DFT results

r²SCAN gives ZrIrCu (space group Cmcm) (at 15 GPa) a distance from Zr to its farthest first-shell neighbor of 3.304 Å and a volumetric strain of -6.688 %.

r²SCAN predicts that zirconium molybdate (space group Pmn2₁) has a distance from Zr to its farthest first-shell neighbor of 2.115 Å.